Task: estimate the PBEsol ΔSCF on r²SCAN+rVV10 geometries result for a Mo atom (bonded to O and 4 Cl, and to 2 Si and Ti of the surface) of intact adsorbed MoOCl4 on clean C54-TiSi₂(001) (adsorbed at an areal density of 0.64/nm²) (remark: not checked against measurements; the thin slab distorts; the surface is metastable, as it has a lower form; partly dissociated, with a bond stretched by over 18%; at best metastable, as a reacted form is lower; about the mean of a spin-split line; less sure for a transition metal in a compound).
Answer: core-level Mo 3d5/2 binding-energy shift (relative to Mo bonded to O and 4 Cl in gaseous MoOCl4, after adding the adsorbate-free surface's work function) -7.31 eV

Task: estimate the PBEsol ΔSCF on r²SCAN+rVV10 geometries result for a Mo atom (in ClMoO2; bonded to 2 O and Cl, and to 2 O of the surface) of reacted MoO2Cl2 (split into ClMoO2 (on O and Y) and Cl (on Y)) on hydroxylated (111)-oriented slab of bixbyite Y₂O₃ with 3.1 bridged OH groups per nm² (adsorbed at an areal density of 0.52/nm²) (remark: not checked against measurements; other products may be lower; less sure, as electrons probably drifted into a level that the hole pulls down; less sure for a transition metal in a compound).
Answer: core-level Mo 3d5/2 binding-energy shift (relative to Mo bonded to 2 O and 2 Cl in gaseous MoO2Cl2) -3.58 eV

Q: What does HSE06 ΔSCF on r²SCAN+rVV10 geometries give for a Mo atom (bonded to O and 4 Cl, and to O of the surface) of intact adsorbed MoOCl4 on TiO₂(101) (anatase, clean surface) (adsorbed at an areal density of 0.86/nm²) (remark: not checked against measurements; partly dissociated, with a bond stretched by over 18%; at best metastable, as a reacted form is lower; less sure, as electrons probably drifted into a level that the hole pulls down; less sure for a transition metal in a compound)?
A: The core-level Mo 3d5/2 binding-energy shift (relative to Mo bonded to O and 4 Cl in gaseous MoOCl4) is -1.57 eV.

Q: What does PBEsol ΔSCF on r²SCAN+rVV10 geometries give for a Mo atom (in F5Mo; bonded to 5 F, and to O of the surface) of reacted MoF6 (split into F5MoO (with O from the slab, on In) and F (on In)) on bixbyite In₂O₃(111) fluorinated to 3.4 bridge-bonded F atoms nm⁻² (adsorbed at an areal density of 0.56/nm²) (remark: not checked against measurements; other products may be lower; less sure, as electrons probably drifted into a level that the hole pulls down; less sure for a transition metal in a compound)?
A: The core-level Mo 3d5/2 binding-energy shift (relative to Mo bonded to 6 F in gaseous MoF6) is -4.11 eV.

Q: What does PBEsol ΔSCF on r²SCAN+rVV10 geometries give for a Mo atom (bonded to O and 4 Cl, and to O of the surface) of intact adsorbed MoOCl4 on bare monoclinic ZrO2(-111) (coverage 0.75 per nm²) (remark: not checked against measurements; partly dissociated, with a bond stretched by over 18%; less sure, as electrons probably drifted into a level that the hole pulls down; less sure for a transition metal in a compound)?
A: The core-level Mo 3d5/2 binding-energy shift (relative to Mo bonded to O and 4 Cl in gaseous MoOCl4) is -2.34 eV.

Q: What does RPBE ΔSCF on r²SCAN+rVV10 geometries give for a Mo atom (bonded to 4 N) of intact adsorbed Mo(NtBu)2(NMe2)2 on adsorbate-free Cu(111) (adsorbed at an areal density of 0.67/nm²) (remark: not checked against measurements; less sure for a transition metal in a compound)?
A: The core-level Mo 3d5/2 binding-energy shift (relative to Mo bonded to 4 N in gaseous Mo(NtBu)2(NMe2)2, after adding the adsorbate-free surface's work function) is -0.59 eV.

Q: What does RPBE ΔSCF on r²SCAN+rVV10 geometries give for a Mo atom (in ClMoO2; bonded to 2 O and Cl, and to 2 W of the surface) of reacted MoO2Cl2 (split into ClMoO2 (on W) and Cl (on W)) on W(110) slab with a p(2×1) array of O adatoms in threefold-coordinated hollows (½ monolayer) (adsorbed at an areal density of 0.88/nm²) (remark: not checked against measurements; other products may be lower; less sure for a transition metal in a compound)?
A: The core-level Mo 3d5/2 binding-energy shift (relative to Mo bonded to 2 O and 2 Cl in gaseous MoO2Cl2, after adding the adsorbate-free surface's work function) is -5.42 eV.

Q: What does r²SCAN ΔSCF on r²SCAN+rVV10 geometries give for a Mo atom (in C10H26MoN3O; bonded to 3 N and O, and to O of the surface) of the adsorbed product of the step O-Mo(NtBu)2(NMe2)* + H2O → O-Mo(NtBu)(NHtBu)(NMe2)(OH)* (earlier: Mo(NtBu)2(NMe2)2 binds at O-H and loses NMe2 as HNMe2) on α-cristobalite SiO₂ (101) with silanol number αOH = 4.9 nm⁻² (single silanols) (adsorbed at an areal density of 0.61/nm²) (remark: not checked against measurements; the product may have lower forms; less sure for a transition metal in a compound)?
A: The core-level Mo 3d5/2 binding-energy shift (relative to Mo bonded to 4 N in gaseous Mo(NtBu)2(NMe2)2) is 1.72 eV, the initial-state part of the Mo 3d5/2 shift (relative to Mo bonded to 4 N in gaseous Mo(NtBu)2(NMe2)2) is 2.30 eV and the final-state (screening) part of the Mo 3d5/2 shift (relative to Mo bonded to 4 N in gaseous Mo(NtBu)2(NMe2)2) is -0.58 eV.

Task: estimate the PBEsol ΔSCF on r²SCAN+rVV10 geometries result for a surface Mo atom (bonded to 10 Mo, and to 2 C of the adsorbate; 0.1 Å above the adsorbate-free surface's top heavy atom; one of 2 alike) beside intact adsorbed Pt(MeCp)Me3 on bare Mo(110) (coverage 0.89 per nm²) (remark: its lab check passed, but had no case like this; partly dissociated, with a bond stretched by over 18%).
Answer: core-level Mo 3d5/2 binding-energy shift (relative to the substrate's own line) -0.16 eV

Task: estimate the PBEsol ΔSCF on r²SCAN+rVV10 geometries result for a Mo atom (in F4Mo; bonded to 4 F, and to 2 Ta of the surface) of reacted MoF6 (split into F4Mo (on Ta) and 2 × F (on Ta)) on adsorbate-free Ta(110) (adsorbed at an areal density of 0.81/nm²) (remark: not checked against measurements; other products may be lower; less sure for a transition metal in a compound).
Answer: core-level Mo 3d5/2 binding-energy shift (relative to Mo bonded to 6 F in gaseous MoF6, after adding the adsorbate-free surface's work function) -9.80 eV